1. hydroxylated m-HfO2 (001) bearing 7.6 bridge-bonded OH groups per nm², one impact of a neutral 25 eV Ar atom, incident along the normal, aimed at a point 0.1 Å from the highest Hf atom, on a line that passes 1.83 Å from O at the top and 1.78 Å from O 0.3 Å below the top, slab at 0 K: r2SCAN molecular dynamics (remark: one trajectory, not a mean) greatest recoil energy of any of the slab's H atoms 0.25 eV
2. pristine α-Al2O3(0001), N atom (in C6H18N3Zr; bonded to 2 C and Zr, and to Al of the surface; one of 2 alike) of reacted ZrCp(NMe2)3 (split into C6H18N3Zr (on Al and O) and C5H5 (on Al)), θ = 0.73 nm⁻²: r2SCAN ΔSCF on r2SCAN+rVV10 geometries (remark: not checked against measurements; other products may be lower) core-level N 1s binding-energy shift (relative to N bonded to 2 C and Zr in gaseous ZrCp(NMe2)3, a mean over 3 such atoms) 0.93 eV, initial-state part of the N 1s shift (relative to N bonded to 2 C and Zr in gaseous ZrCp(NMe2)3, a mean over 3 such atoms) 1.42 eV, final-state (screening) part of the N 1s shift (relative to N bonded to 2 C and Zr in gaseous ZrCp(NMe2)3, a mean over 3 such atoms) -0.49 eV
3. α-cristobalite SiO2(101) with 4.9 NH2 per nm², reacted CO (turned into CH2NO (with NH2 from the slab, on Si)), coverage 0.61 per nm²: r2SCAN on r2SCAN+rVV10 geometries (remark: one of several forms of this termination; the surface is metastable, as it has a lower form; other products may be lower) shift of the vacuum level by the adsorbate (relative to the adsorbate-free surface) 0.38 eV
4. cubic Y2O3 (Ia-3), Ca on Y's site next to Si on Y's site, charge -1, spin 1/2, on the Y site with 6 O at a mean 2.28 Å and the Y site with 6 O at a mean 2.28 Å, about C1 symmetry, nucleus: Ca with 6 O at 2.27 to 2.71 Å, part of the defect, 6.62 Å from the atom with the most spin: PBEsol on HSE06 geometries (remark: this charge is never the stable one; the isotropic part lacks core polarization) isotropic ⁴³Ca hyperfine coupling a -1.22 MHz, axial ⁴³Ca hyperfine coupling b (A∥ = a + 2b) -0.01 MHz